DFT results

reaction Ni(acac)2(g) + SiH4(g) → NiSi(s) + 2 Hacac(g) + H2(g), Hacac: acetylacetone (enol), acac: acetylacetonate; r²SCAN+rVV10//rev-vdW-DF2 (remark: this method missed its lab check, putting depositions too far uphill); electronic energy change of the reaction, ΔE: -1.51 eV; ΔG_rxn (200 °C, each gas at 1 bar): -2.19 eV; ΔG_rxn (300 °C, each gas at 1 bar): -2.34 eV; ΔG_rxn (400 °C, each gas at 1 bar): -2.49 eV
conversion of 5 gaseous Ti(C6H6)2 and 3 gaseous SiH4 into solid Ti5Si3, 10 gaseous C6H6 and 6 gaseous H2; rev-vdW-DF2 (remark: this method missed its lab check, putting depositions too far uphill); electronic energy change of the reaction, ΔE: -6.23 eV; ΔG_rxn (200 °C, each gas at 1 bar): -11.00 eV; ΔG_rxn (300 °C, each gas at 1 bar): -11.97 eV; ΔG_rxn (400 °C, each gas at 1 bar): -12.95 eV
reaction Ni(dmap)2(g) + Si2H6(g) → NiSi2(s) + Hdmap(g) + CH3N(CH3)CH2C(CH3)O(g) + 3 H2(g), Hdmap: 1-dimethylamino-2-propanol, dmap: 1-dimethylamino-2-propoxide; RPBE//rev-vdW-DF2 (remark: this method missed its lab check, putting depositions too far uphill); electronic energy change of the reaction, ΔE: -1.65 eV; ΔG_rxn (200 °C, each gas at 1 bar): -3.90 eV; ΔG_rxn (300 °C, each gas at 1 bar): -4.33 eV; ΔG_rxn (400 °C, each gas at 1 bar): -4.76 eV
reaction 3 AlH3(N(CH3)3)(g) + WF6(g) → W(s) + 3 AlHF2(g) + 3 N(CH3)3(g) + 3 H2(g); optB88-vdW//rev-vdW-DF2 (remark: this method missed its lab check, putting depositions too far uphill); electronic energy change of the reaction, ΔE: -3.57 eV; ΔG_rxn (200 °C, each gas at 1 bar): -7.24 eV; ΔG_rxn (300 °C, each gas at 1 bar): -7.94 eV; ΔG_rxn (400 °C, each gas at 1 bar): -8.64 eV
the reaction 5 Ta(CH3)3Cl2(g) + 7/2 H2(g) + 6 NH3(g) → Ta5N6(s) + 15 CH4(g) + 10 HCl(g); optB88-vdW//rev-vdW-DF2 (remark: this method missed its lab check, putting depositions too far uphill); electronic energy change of the reaction, ΔE: -12.67 eV; ΔG_rxn (200 °C, each gas at 1 bar): -17.71 eV; ΔG_rxn (300 °C, each gas at 1 bar): -18.63 eV; ΔG_rxn (400 °C, each gas at 1 bar): -19.51 eV
reaction 8 ZrCpCl3(g) + SiCl4(g) + 20/3 H2(g) → ZrSi(s) + 7 ZrCl4(g) + 20/3 C2H4(g) + 40/3 C2H2(g); r²SCAN+rVV10//rev-vdW-DF2 (remark: this method missed its lab check, putting depositions too far uphill); electronic energy change of the reaction, ΔE: 37.22 eV; ΔG_rxn (200 °C, each gas at 1 bar): 26.51 eV; ΔG_rxn (300 °C, each gas at 1 bar): 24.39 eV; ΔG_rxn (400 °C, each gas at 1 bar): 22.27 eV
Pt(s) formation from Pt(CH3)2(CO)2(g) and 7 H2O2(g) with 2 CO2(g), 2 CO(g) and 10 H2O(g) as by-products; optB88-vdW//rev-vdW-DF2 (remark: this method missed its lab check, putting depositions too far uphill); electronic energy change of the reaction, ΔE: -20.83 eV; ΔG_rxn (200 °C, each gas at 1 bar): -24.75 eV; ΔG_rxn (300 °C, each gas at 1 bar): -25.52 eV; ΔG_rxn (400 °C, each gas at 1 bar): -26.27 eV
reaction 3 Mo(N(CH3)2)4(g) + SiHCl3(g) → Mo3Si(s) + 12 CH3NCH2(g) + 5 H2(g) + 3 HCl(g); r²SCAN+rVV10//rev-vdW-DF2 (remark: this method missed its lab check, putting depositions too far uphill); electronic energy change of the reaction, ΔE: 12.16 eV; ΔG_rxn (200 °C, each gas at 1 bar): -1.03 eV; ΔG_rxn (300 °C, each gas at 1 bar): -3.36 eV; ΔG_rxn (400 °C, each gas at 1 bar): -5.69 eV
the reaction ScI3(g) + 5/2 SiH2Cl2(g) → ScSi(s) + 3/2 SiI2(g) + 5 HCl(g); RPBE//rev-vdW-DF2 (remark: this method missed its lab check, putting depositions too far uphill); electronic energy change of the reaction, ΔE: 6.03 eV; ΔG_rxn (200 °C, each gas at 1 bar): 4.12 eV; ΔG_rxn (300 °C, each gas at 1 bar): 3.75 eV; ΔG_rxn (400 °C, each gas at 1 bar): 3.38 eV
reaction 3 Al(CH3CH(CH2)CH3)3(g) + Zr(N(CH3)2)3Cp(g) → ZrAl3(s) + 7/6 CH3CH(CH3)CH3(g) + 47/6 CH3C(CH2)CH3(g) + 3 CH3NCH2(g) + 5/3 CH3CCH(g) + 4 H2(g); r²SCAN+rVV10//rev-vdW-DF2 (remark: this method missed its lab check, putting depositions too far uphill); electronic energy change of the reaction, ΔE: 11.96 eV; ΔG_rxn (200 °C, each gas at 1 bar): 0.64 eV; ΔG_rxn (300 °C, each gas at 1 bar): -1.41 eV; ΔG_rxn (400 °C, each gas at 1 bar): -3.45 eV
reaction Ti(N(CH3)2)3Cp(g) + 1/2 Si2H6(g) → TiSi(s) + 3 CH3NCH2(g) + 5/2 C2H4(g) + 1/2 H2(g); RPBE//rev-vdW-DF2 (remark: this method missed its lab check, putting depositions too far uphill); electronic energy change of the reaction, ΔE: 2.65 eV; ΔG_rxn (200 °C, each gas at 1 bar): -0.95 eV; ΔG_rxn (300 °C, each gas at 1 bar): -1.64 eV; ΔG_rxn (400 °C, each gas at 1 bar): -2.33 eV
the reaction 2 Ni(CH2CHCH2)Cp(g) + 7 Al(CH3)3(g) + 17/2 H2(g) → Ni2Al3(s) + 2 Al(CH2CHCH2)(CH3)2(g) + 2 AlCp(g) + 17 CH4(g); optB88-vdW//rev-vdW-DF2 (remark: this method missed its lab check, putting depositions too far uphill); electronic energy change of the reaction, ΔE: -13.62 eV; ΔG_rxn (200 °C, each gas at 1 bar): -12.71 eV; ΔG_rxn (300 °C, each gas at 1 bar): -12.82 eV; ΔG_rxn (400 °C, each gas at 1 bar): -12.87 eV
reaction 4 HfCpCl3(g) + 1/2 H2(g) + 2 SiH4(g) → HfSi2(s) + 3 HfCl4(g) + 17/2 C2H2(g) + 3 CH4(g); rev-vdW-DF2 (remark: this method missed its lab check, putting depositions too far uphill); electronic energy change of the reaction, ΔE: 17.76 eV; ΔG_rxn (200 °C, each gas at 1 bar): 11.29 eV; ΔG_rxn (300 °C, each gas at 1 bar): 10.01 eV; ΔG_rxn (400 °C, each gas at 1 bar): 8.72 eV
reaction Rh(hfac)(CO)2(g) + 2 HCOOH(g) → Rh(s) + CF3CHO(g) + 7 CO(g) + 1/2 H2(g) + 3 HF(g), hfac: hexafluoroacetylacetonate; optB88-vdW//rev-vdW-DF2 (remark: this method missed its lab check, putting depositions too far uphill); electronic energy change of the reaction, ΔE: 5.71 eV; ΔG_rxn (200 °C, each gas at 1 bar): -1.25 eV; ΔG_rxn (300 °C, each gas at 1 bar): -2.55 eV; ΔG_rxn (400 °C, each gas at 1 bar): -3.84 eV
the reaction Cu(P(CH3)3)Cp(g) + 25/4 O2(g) → Cu(s) + P(CH3)3(g) + 5 CO2(g) + 5/2 H2O(g); r²SCAN+rVV10//rev-vdW-DF2 (remark: this method missed its lab check, putting depositions too far uphill); electronic energy change of the reaction, ΔE: -26.51 eV; ΔG_rxn (200 °C, each gas at 1 bar): -26.94 eV; ΔG_rxn (300 °C, each gas at 1 bar): -27.06 eV; ΔG_rxn (400 °C, each gas at 1 bar): -27.19 eV
reaction MoH2Cp2(g) + 3 SiH2I2(g) → MoSi2(s) + SiI2(g) + 5 C2H2(g) + 2 H2(g) + 4 HI(g); optB88-vdW//rev-vdW-DF2 (remark: this method missed its lab check, putting depositions too far uphill); electronic energy change of the reaction, ΔE: 12.97 eV; ΔG_rxn (200 °C, each gas at 1 bar): 6.62 eV; ΔG_rxn (300 °C, each gas at 1 bar): 5.45 eV; ΔG_rxn (400 °C, each gas at 1 bar): 4.27 eV
reaction 13/3 Ni2Al3(s) + Ni(dmap)2(g) → 2/3 Al2O3(s) + 29/3 NiAl(s) + 2 AlN(s) + 4 C(s) + 6 CH4(g), dmap: 1-dimethylamino-2-propoxide; r²SCAN+rVV10//rev-vdW-DF2 (remark: this method missed its lab check, putting depositions too far uphill); electronic energy change of the reaction, ΔE: -16.45 eV; ΔG_rxn (200 °C, each gas at 1 bar): -20.30 eV; ΔG_rxn (300 °C, each gas at 1 bar): -20.97 eV; ΔG_rxn (400 °C, each gas at 1 bar): -21.64 eV
reaction RhH(PF3)4(g) + Al(N(CH3)2)3(g) → RhAl(s) + HN(CH3)2(g) + 4 PF3(g) + 2 CH3NCH2(g) + H2(g); rev-vdW-DF2 (remark: this method missed its lab check, putting depositions too far uphill); electronic energy change of the reaction, ΔE: 2.88 eV; ΔG_rxn (200 °C, each gas at 1 bar): -2.06 eV; ΔG_rxn (300 °C, each gas at 1 bar): -2.97 eV; ΔG_rxn (400 °C, each gas at 1 bar): -3.87 eV
the reaction Mo(N(CH3)2)4(g) + 4 N2H4(g) → Mo(s) + 8 HCN(g) + 16 H2(g) + 2 N2(g); optB88-vdW//rev-vdW-DF2 (remark: this method missed its lab check, putting depositions too far uphill); electronic energy change of the reaction, ΔE: 11.50 eV; ΔG_rxn (200 °C, each gas at 1 bar): -6.00 eV; ΔG_rxn (300 °C, each gas at 1 bar): -8.81 eV; ΔG_rxn (400 °C, each gas at 1 bar): -11.66 eV
the reaction Ru(Me-amd)2(CO)2(g) + chd(g) → Ru(s) + cyclo[CH2CH2CH2CH2CHCH](g) + 2 CH3NC(CH3)NCH2(g) + 2 CO(g), Me-amd: N,N'-dimethylacetamidinate, chd: 1,3-cyclohexadiene; r²SCAN+rVV10//rev-vdW-DF2 (remark: this method missed its lab check, putting depositions too far uphill); electronic energy change of the reaction, ΔE: 3.57 eV; ΔG_rxn (200 °C, each gas at 1 bar): 1.20 eV; ΔG_rxn (300 °C, each gas at 1 bar): 0.76 eV; ΔG_rxn (400 °C, each gas at 1 bar): 0.32 eV
reaction Cu(acac)2(g) + 5/2 [AlH(CH3)2]2(g) → CuAl(s) + 2 Al(acac)(CH3)2(g) + 2 Al(CH3)3(g) + 5/2 H2(g), acac: acetylacetonate; r²SCAN+rVV10//rev-vdW-DF2 (remark: this method missed its lab check, putting depositions too far uphill); electronic energy change of the reaction, ΔE: -3.88 eV; ΔG_rxn (200 °C, each gas at 1 bar): -5.88 eV; ΔG_rxn (300 °C, each gas at 1 bar): -6.26 eV; ΔG_rxn (400 °C, each gas at 1 bar): -6.65 eV
reaction Ru(acac)2(CO)2(g) + Al(CH3)3(g) → RuAl(s) + 9/4 CHCCCH(g) + 6 CO(g) + 37/4 H2(g), acac: acetylacetonate; rev-vdW-DF2 (remark: this method missed its lab check, putting depositions too far uphill); electronic energy change of the reaction, ΔE: 18.75 eV; ΔG_rxn (200 °C, each gas at 1 bar): 6.23 eV; ΔG_rxn (300 °C, each gas at 1 bar): 4.11 eV; ΔG_rxn (400 °C, each gas at 1 bar): 1.97 eV
reaction Ir(CH2CHCH2)(CO)3(g) + 1/2 O3(g) → Ir(s) + CH2CCH2(g) + 3 CO(g) + 1/2 O2(g) + 1/2 H2O(g); rev-vdW-DF2 (remark: this method missed its lab check, putting depositions too far uphill); electronic energy change of the reaction, ΔE: 1.39 eV; ΔG_rxn (200 °C, each gas at 1 bar): -1.27 eV; ΔG_rxn (300 °C, each gas at 1 bar): -1.77 eV; ΔG_rxn (400 °C, each gas at 1 bar): -2.27 eV
reaction of gaseous TiF4 with 8 SiH2I2(g) to give solid TiSi2, 4 SiI4(g), 2 SiF2(g) and 8 H2(g); RPBE//rev-vdW-DF2 (remark: this method missed its lab check, putting depositions too far uphill); electronic energy change of the reaction, ΔE: 2.87 eV; ΔG_rxn (200 °C, each gas at 1 bar): 0.48 eV; ΔG_rxn (300 °C, each gas at 1 bar): 0.04 eV; ΔG_rxn (400 °C, each gas at 1 bar): -0.40 eV
reaction 1/2 [ScCl3]2(g) + 12 Al(CH3)2Cl(g) → Al3Sc(s) + 6 Al(CH3)Cl2(g) + 3 AlCl(g) + 18 CH3(g); rev-vdW-DF2 (remark: this method missed its lab check, putting depositions too far uphill); electronic energy change of the reaction, ΔE: 37.91 eV; ΔG_rxn (200 °C, each gas at 1 bar): 27.32 eV; ΔG_rxn (300 °C, each gas at 1 bar): 25.47 eV; ΔG_rxn (400 °C, each gas at 1 bar): 23.63 eV
reaction Co(CH2CHCH2)(CO)3(g) + 2 SiCl4(g) + 3 H2(g) → CoSi2(s) + 3/2 C2H2(g) + 3 CO(g) + 8 HCl(g); RPBE//rev-vdW-DF2 (remark: this method missed its lab check, putting depositions too far uphill); electronic energy change of the reaction, ΔE: 9.58 eV; ΔG_rxn (200 °C, each gas at 1 bar): 4.48 eV; ΔG_rxn (300 °C, each gas at 1 bar): 3.51 eV; ΔG_rxn (400 °C, each gas at 1 bar): 2.55 eV
reaction Ni(Me-amd)2(g) + 2 N2H4(g) → Ni(s) + 8 HCN(g) + 9 H2(g), Me-amd: N,N'-dimethylacetamidinate; optB88-vdW//rev-vdW-DF2 (remark: this method missed its lab check, putting depositions too far uphill); electronic energy change of the reaction, ΔE: 10.80 eV; ΔG_rxn (200 °C, each gas at 1 bar): -0.92 eV; ΔG_rxn (300 °C, each gas at 1 bar): -2.84 eV; ΔG_rxn (400 °C, each gas at 1 bar): -4.78 eV
reaction 1/2 W(s) + HI(g) → 1/2 WI2(s) + 1/2 H2(g); optB88-vdW//rev-vdW-DF2 (remark: not checked against measurements); electronic energy change of the reaction, ΔE: -0.75 eV; ΔG_rxn (200 °C, each gas at 1 bar): -0.27 eV; ΔG_rxn (300 °C, each gas at 1 bar): -0.18 eV; ΔG_rxn (400 °C, each gas at 1 bar): -0.09 eV
reaction 19/7 Mo5Si3(s) + Mo((CH3)3CN)2(N(CH3)2)2(g) → 18/7 MoSi2(s) + Si3N4(s) + 12 MoC(s) + 15 H2(g); optB88-vdW//rev-vdW-DF2 (remark: this method missed its lab check, putting depositions too far uphill); electronic energy change of the reaction, ΔE: -3.96 eV; ΔG_rxn (200 °C, each gas at 1 bar): -14.14 eV; ΔG_rxn (300 °C, each gas at 1 bar): -15.53 eV; ΔG_rxn (400 °C, each gas at 1 bar): -16.98 eV
reaction TaCl5(g) + H2(g) + NH3(g) → TaN(s) + 5 HCl(g); rev-vdW-DF2 (remark: this method missed its lab check, putting depositions too far uphill); electronic energy change of the reaction, ΔE: 2.17 eV; ΔG_rxn (200 °C, each gas at 1 bar): 0.73 eV; ΔG_rxn (300 °C, each gas at 1 bar): 0.49 eV; ΔG_rxn (400 °C, each gas at 1 bar): 0.25 eV
reaction 2 Co(iPr-amd)2(g) + SiCl4(g) → Co2Si(s) + 4 CH3CH(CH3)NC(CH3)NC(CH3)CH3(g) + 4 HCl(g), iPr-amd: N,N'-diisopropylacetamidinate; rev-vdW-DF2 (remark: this method missed its lab check, putting depositions too far uphill); electronic energy change of the reaction, ΔE: 2.66 eV; ΔG_rxn (200 °C, each gas at 1 bar): -2.10 eV; ΔG_rxn (300 °C, each gas at 1 bar): -2.96 eV; ΔG_rxn (400 °C, each gas at 1 bar): -3.82 eV
the reaction Ni(Me-amd)2(g) + 4 AlH3(N(CH3)3)(g) → NiAl3(s) + AlH2(Me-amd)(g) + CH3NC(CH3)NCH2(g) + 4 N(CH3)3(g) + 11/2 H2(g), Me-amd: N,N'-dimethylacetamidinate; optB88-vdW//rev-vdW-DF2 (remark: this method missed its lab check, putting depositions too far uphill); electronic energy change of the reaction, ΔE: -1.17 eV; ΔG_rxn (200 °C, each gas at 1 bar): -5.44 eV; ΔG_rxn (300 °C, each gas at 1 bar): -6.25 eV; ΔG_rxn (400 °C, each gas at 1 bar): -7.06 eV